DFT results

single Zn adatom on a pseudomorphic Zn bilayer on the Cu(111) surface / r2SCAN+rVV10 (remark: not checked against measurements; the added element's arrangement is assumed) / ΔE_hop, easy direction: 0.008 eV